- amorphous InGaZnO₄ generated with a cooling rate of 270 K/ps, O atom (bonded to 1 In and 2 Ga; 3.10 Å from the defect) at an O vacancy (charge 0; the missing O was bonded to 3 In and 1 Ga; nearest metals In at 1.5 Å, In at 2.1 Å, In at 2.4 Å, Ga at 2.8 Å and In at 3.7 Å): LAK on r²SCAN geometries (remark: such values missed their lab check; a learned potential made the glass) ¹⁷O quadrupole coupling C_Q (eQV_zz/h) 4.87 MHz